Calculated properties

Crystal; Case; Functional; Remark; Result
Al2O3/GaN(0001) interface; "Ga vacancy (charge +3; 4.2 Å into the GaN from the interface at the N face (000-1) of GaN; nearest its centre are N at 0.7 Å, N at 1.6 Å and N at 1.7 Å) in a stack"; PBEsol on HSE06 geometries; "atoms' shifts narrowly missed their lab check; one small model of the interface; the glass has partly ordered; atoms move off their sites"; "initial-state N 1s binding-energy shift caused by the defect (one atom 0.7 Å from the defect's centre) 4.27 eV; initial-state N 1s binding-energy shift caused by the defect (one atom 1.6 Å from the defect's centre) 2.52 eV; initial-state N 1s binding-energy shift caused by the defect (one atom 1.7 Å from the defect's centre) 2.32 eV; initial-state N 1s binding-energy shift caused by the defect (one atom 2.1 Å from the defect's centre) -0.61 eV; initial-state Ga 2p binding-energy shift caused by the defect (one atom 3.1 Å from the defect's centre, the 3rd highest in value of 3 sorts there) 0.23 eV; initial-state Ga 2p binding-energy shift caused by the defect (one atom 3.1 Å from the defect's centre, the 2nd highest in value of 3 sorts there) 1.01 eV"
Si2N2O on (001) silicon; "N vacancy (charge +1; 4.6 Å into the amorphous Si2N2O from the interface; nearest its centre are N at 1.5 Å, Si at 1.7 Å and Si at 1.9 Å) in a stack"; PBEsol on HSE06 geometries; "atoms' shifts narrowly missed their lab check; one small model of the interface"; "initial-state N 1s binding-energy shift caused by the defect (one atom 2.8 Å from the defect's centre, the lower in value of 2 sorts there) 0.37 eV; initial-state N 1s binding-energy shift caused by the defect (one atom 2.8 Å from the defect's centre, the higher in value of 2 sorts there) 0.54 eV; initial-state N 1s binding-energy shift caused by the defect (one atom 2.9 Å from the defect's centre) 0.85 eV; initial-state Si 2p binding-energy shift caused by the defect (one atom 3.0 Å from the defect's centre) 0.15 eV; initial-state O 1s binding-energy shift caused by the defect (one atom 3.0 Å from the defect's centre) 0.36 eV; initial-state N 1s binding-energy shift caused by the defect (one atom 3.2 Å from the defect's centre) 0.68 eV"
amorphous HfO2 between TiN(001) electrodes; "F on O's site (2.0 Å into the amorphous HfO2 from the electrode's outer plane; nearest its centre are F at 0.0 Å, Hf at 2.1 Å and Hf at 2.1 Å) in a stack"; PBEsol on r2SCAN geometries; "atoms' shifts narrowly missed their lab check; one small model of the interface; the stack has a lower, rebuilt form"; "initial-state N 1s binding-energy shift caused by the defect (one atom 2.9 Å from the defect's centre, the higher in value of 2 sorts there) 0.10 eV; initial-state O 1s binding-energy shift caused by the defect (one atom 2.9 Å from the defect's centre) 0.10 eV; initial-state N 1s binding-energy shift caused by the defect (one atom 3.0 Å from the defect's centre) 0.04 eV; initial-state O 1s binding-energy shift caused by the defect (one atom 3.0 Å from the defect's centre) 0.14 eV; initial-state O 1s binding-energy shift caused by the defect (mean over 2 atoms 3.1 Å from the defect's centre) 0.09 eV; initial-state O 1s binding-energy shift caused by the defect (one atom 3.3 Å from the defect's centre) 0.07 eV"
GaN with SiO2 films on its polar faces; "O vacancy (charge +2; 1.3 Å into the amorphous SiO2 from the interface at the N face (000-1) of GaN; nearest its centre are O at 1.8 Å, Si at 2.1 Å and O at 2.2 Å) in a stack"; PBEsol on HSE06 geometries; "atoms' shifts narrowly missed their lab check; one small model of the interface; includes a wider rearrangement of the stack"; "initial-state N 1s binding-energy shift caused by the defect (one atom 2.6 Å from the defect's centre) 0.99 eV; initial-state Si 2p binding-energy shift caused by the defect (one atom 2.7 Å from the defect's centre) 0.87 eV; initial-state N 1s binding-energy shift caused by the defect (one atom 2.7 Å from the defect's centre, the lower in value of 2 sorts there) 0.96 eV; initial-state N 1s binding-energy shift caused by the defect (one atom 2.7 Å from the defect's centre, the higher in value of 2 sorts there) 1.08 eV; initial-state O 1s binding-energy shift caused by the defect (one atom 2.8 Å from the defect's centre) 1.37 eV; initial-state Ga 2p binding-energy shift caused by the defect (one atom 3.1 Å from the defect's centre) 1.01 eV"
Al2O3/Al0.25Ga0.75N(0001) interface; "N dangling bond (backed by three Al) (charge -1; 1.3 Å into the Al0.25Ga0.75N from the interface at the N face (000-1) of Al0.25Ga0.75N; nearest its centre are N at 0.0 Å, Al at 1.8 Å and Al at 1.8 Å) in a stack"; PBEsol on HSE06 geometries; "atoms' shifts narrowly missed their lab check; one small model of the interface; the glass has partly ordered"; "initial-state N 1s binding-energy shift caused by the defect (mean over 4 atoms 3.2 Å from the defect's centre, the lower in value of 2 sorts there) -0.37 eV; initial-state N 1s binding-energy shift caused by the defect (one atom 3.2 Å from the defect's centre, the higher in value of 2 sorts there) -0.30 eV; initial-state O 1s binding-energy shift caused by the defect (one atom 3.3 Å from the defect's centre) -0.46 eV; initial-state O 1s binding-energy shift caused by the defect (one atom 3.5 Å from the defect's centre) -0.40 eV; initial-state Ga 2p binding-energy shift caused by the defect (one atom 3.6 Å from the defect's centre) -0.30 eV"